Calculated properties

a-InGaO (In:Ga = 1:1), O atom (bonded to 1 In and 2 Ga; 2.66 Å from the defect) at interstitial H (charge -1; as H on metal; nearest metals Ga at 1.5 Å, In at 1.9 Å, In at 3.1 Å, Ga at 3.2 Å and Ga at 3.2 Å); DFT-r2SCAN (remark: such values missed their lab check; a learned potential made the glass; usually not the lowest form at this charge); ¹⁷O NMR quadrupolar coupling parameter C_Q: 6.10 MHz; EFG asymmetry parameter η: 0.35
amorphous multicomponent oxide with In, Ga and Zn cations in a mole ratio of 3:1:2, O atom (bonded to 1 In, 1 Ga and 1 Zn at 1.83 to 2.21 Å), pristine, quenched model 1; LAK on r2SCAN geometries (remark: such values missed their lab check; a learned potential made the glass); ¹⁷O NMR quadrupolar coupling parameter C_Q: 2.79 MHz
amorphous multicomponent oxide with In, Ga and Zn cations in a mole ratio of 1:4:1, O atom (bonded to 2 In, 1 Ga and 1 Zn; to 1 In, 1 Ga and 1 Zn without the defect; 2.54 Å from the defect) at an O vacancy holding one H (charge -1; as H on metal; the missing O was bonded to 1 In and 2 Ga; nearest metals Ga at 1.5 Å, In at 1.6 Å, Ga at 2.3 Å, Ga at 3.3 Å and Zn at 3.6 Å); LAK on r2SCAN geometries (remark: such values missed their lab check; a learned potential made the glass; metals trap two of the electrons, and in HSE06 such forms are almost never as stable as charge +1); ¹⁷O NMR quadrupolar coupling parameter C_Q: -3.82 MHz
amorphous multicomponent oxide with In, Ga and Zn cations in a mole ratio of 3:2:1, O atom (bonded to 2 In and 1 Ga; 2.47 Å from the defect) at an O vacancy (charge +2; the missing O was bonded to 3 In and 1 Ga; nearest metals In at 2.1 Å, In at 2.5 Å, In at 2.5 Å, Ga at 2.8 Å and Ga at 3.7 Å); LAK on r2SCAN geometries (remark: such values missed their lab check; a learned potential made the glass); ¹⁷O NMR quadrupolar coupling parameter C_Q: 5.45 MHz
amorphous multicomponent oxide with In, Ga and Zn cations in a mole ratio of 4:2:3, O atom (bonded to 2 In and 1 Ga; 2.80 Å from the defect) at an O vacancy holding one H (charge +1; as H on metal; the missing O was bonded to 1 In, 1 Ga and 1 Zn; nearest metals Ga at 1.8 Å, In at 2.1 Å, Zn at 2.4 Å, In at 3.2 Å and Zn at 3.3 Å); HSE06 on r2SCAN geometries (remark: such values missed their lab check; a learned potential made the glass); ¹⁷O NMR quadrupolar coupling parameter C_Q: 4.84 MHz
amorphous multicomponent oxide with In, Ga and Zn cations in a mole ratio of 5:1:6, O atom (neighbours Zn at 1.87 Å (which has 4 O), In at 2.03 Å (5 O), In at 2.14 Å (6 O); 2.9 Å from the defect) at an O vacancy (charge +2; the missing O was bonded to 2 In and 1 Ga; nearest metals In at 2.2 Å, Ga at 2.5 Å, Zn at 3.2 Å, Zn at 3.3 Å and In at 3.3 Å); LAK on r2SCAN geometries (remark: such values missed their lab check; a learned potential made the glass; includes a lasting rearrangement of the glass); ¹⁷O NMR quadrupolar coupling parameter C_Q: 3.25 MHz; EFG asymmetry parameter η: 0.89
amorphous multicomponent oxide with In, Ga and Zn cations in a mole ratio of 1:1:4, O atom (bonded to 1 In and 3 Zn; 2.78 Å from the defect) at an O vacancy holding two H (charge 0; as two H on metals; the missing O was bonded to 4 Zn; nearest metals Zn at 1.9 Å, Zn at 2.0 Å, Zn at 2.1 Å, Zn at 2.1 Å and Zn at 3.7 Å); DFT-r2SCAN (remark: such values missed their lab check; a learned potential made the glass; includes a lasting rearrangement of the glass); ¹⁷O NMR quadrupolar coupling parameter C_Q: -2.50 MHz; EFG asymmetry parameter η: 0.61
a-GaZnO (Ga:Zn = 1:2), O atom (bonded to 1 Ga and 3 Zn; 3.85 Å from the defect) at interstitial H (charge +1; as a hydroxyl; nearest metals Zn at 2.3 Å, Zn at 2.4 Å, Ga at 2.5 Å, Zn at 2.5 Å and Zn at 2.6 Å); LAK on r2SCAN geometries (remark: such values missed their lab check; a learned potential made the glass); ¹⁷O NMR quadrupolar coupling parameter C_Q: 2.48 MHz
amorphous multicomponent oxide with In, Ga and Zn cations in a mole ratio of 4:1:1, O atom (bonded to 4 In; 3.44 Å from the defect) at an O vacancy holding two H (charge 0; as two H on metals; the missing O was bonded to 3 In and 1 Ga; nearest metals In at 2.2 Å, In at 2.2 Å, In at 2.2 Å, Ga at 2.3 Å and In at 3.1 Å); HSE06 on r2SCAN geometries (remark: such values missed their lab check; a learned potential made the glass); ¹⁷O NMR quadrupolar coupling parameter C_Q: 2.69 MHz
amorphous InGaZnO4 (cooled at 270 K/ps), O atom (bonded to 2 Ga and 1 Zn; 3.38 Å from the defect) at interstitial H (charge +1; as a hydroxyl; nearest metals Zn at 2.3 Å, Zn at 2.4 Å, Ga at 2.5 Å, Ga at 2.8 Å and In at 3.2 Å); LAK on r2SCAN geometries (remark: such values missed their lab check; a learned potential made the glass); ¹⁷O NMR quadrupolar coupling parameter C_Q: 5.22 MHz
amorphous In2O3, O atom (bonded to 4 In at 2.08 to 2.25 Å), pristine, quenched model 4; LAK on r2SCAN geometries (remark: such values missed their lab check; a learned potential made the glass); ¹⁷O NMR quadrupolar coupling parameter C_Q: -2.33 MHz
amorphous Ga2O3, O atom (bonded to 3 Ga at 1.85 to 1.94 Å), pristine, quenched model 3; DFT-r2SCAN (remark: such values missed their lab check; a learned potential made the glass); ¹⁷O NMR quadrupolar coupling parameter C_Q: 4.80 MHz; EFG asymmetry parameter η: 0.39